{"compound": "HfMoN2", "space_group": "P-6, #174", "method": "WC", "computed E_gap [eV]": 0.00}
{"compound": "ordered Sn0.2Si0.8C", "space_group": "I-4m2, #119", "system": "+1.5% biaxial strain in the (001) plane", "method": "GFN1-xTB (tight binding)", "volume [Å3/atom]": 11.8}
{"compound": "MgVPBr", "space_group": "Pmm2, #25", "method": "r2SCAN", "net magnetic moment μ [μB per atom]": 0.75}
{"compound": "L12 ScIr3", "space_group": "Pm-3m, #221", "system": "on the lattice of ScPt3", "method": "r2SCAN", "lowest q = 0 optical phonon frequency ν_opt (minus sign if imaginary) [cm-1]": 101.2}